Simulation summary

Q: What does PBEsol give for GaCo6MgC2 (Fm-3m, No. 225) (-1.5% uniaxial strain along [111])?
A: The magnetic moment per atom is 0.09 μB per atom.

Task: estimate the LDA result for CoU2C2 (I4/mmm, No. 139) (remark: without LO-TO splitting).
Answer: highest Γ-point phonon frequency 710 1/cm